Computed values

With r²SCAN+rVV10, we obtain for V2Se3Te (space group P-6m2) a magnetic moment of 0.34 μ_B/atom. With WC, we obtain for Nb2MnRu3 (space group P4/mmm) (remark: not the ground state) a magnetic moment of 0.71 μ_B/atom. With LDA (VWN), we obtain for magnesium manganese selenide (MgMnSe2) (space group P-4m2, no. 115) (+2% biaxial strain in the (001) plane) a magnetic moment of 1.25 μ_B/atom. Calculations on MnOsSi2 (space group P21) (at 3 GPa) with GGA-PBEsol yield a magnetic moment of 0.20 μ_B/atom. With WC, we obtain for Ir2CoPt intermetallic (space group P4mm, no. 99) (spins parallel) a magnetic moment of 0.37 μ_B/atom. Calculations on cesium copper nickel chloride (Cs2CuNiCl6) (space group P-3m1, no. 164) (on the lattice of Rb2CuNiCl6) with HSE12s yield a magnetic moment of 0.30 μ_B/atom. Experiment gives Mn3Ga (cubic D0_3, Fm-3m) a saturation moment per atom of 0.133 μB (film, 300 K, on V-buffered MgO, possible atomic disorder). Calculations on D03 Mn3Ga (space group Fm-3m) (at 4 GPa) with r²SCAN yield a magnetic moment of 1.60 μ_B/atom. With GGA-PBEsol, we obtain for CuSiF6 (copper(II) hexafluorosilicate) (space group P-31c, no. 163) a magnetic moment of 0.12 μ_B/atom. Calculations on iron gallium oxide (Fe2Ga2O5) (space group P-3m1, no. 164) with rVV10 yield a magnetic moment of 0.91 μ_B/atom. Calculations on MnAgCuAl (space group F-43m) (+2% biaxial strain in the (001) plane, other dimensions held) with GGA-PBEsol yield a magnetic moment of 0.92 μ_B/atom. Calculations on SrMnGa3 intermetallic (space group Pm-3m, no. 221) with HSE yield a magnetic moment of 0.00 μ_B/atom. Calculations on Sc4MoIr3 (space group I4/mmm) with MS1 (remark: doubtful) yield a magnetic moment of 0.23 μ_B/atom.